First-principles data

CdSeTe4Zn4 in Imm2, orthorhombic, free carriers (electrons) by HSE06 + spin-orbit coupling -> absolute Seebeck coefficient S(T = 600 K) at doping level N = 1e+18 cm⁻³ -315 μV K⁻¹, absolute Seebeck coefficient S(T = 600 K) at doping level N = 1e+19 cm⁻³ -140 μV K⁻¹, absolute Seebeck coefficient S(T = 600 K) at doping level N = 1e+20 cm⁻³ -52 μV K⁻¹
O12PtSc6 in R-3, rhombohedral, for T = 300 K by DFT (r2SCAN) -> cubic anharmonic force as a percentage of the harmonic force at classical thermal displacements 15, four-phonon share of heat-carrying phonon scattering in per cent 24, percentage contribution of tunneling to thermal conductivity 18
GaS2 in P-1, triclinic by r²SCAN+rVV10 -> S–S nearest-neighbor distance 2.11 Å, minimum gallium–sulfur bond distance d_min 2.20 Å
Ca2CoO6W in P21/c, monoclinic, for T = 300 K by r²SCAN+U -> cubic anharmonic force as a percentage of the harmonic force at classical thermal displacements 16, four-phonon share of heat-carrying phonon scattering in per cent 7, percentage contribution of tunneling to thermal conductivity 11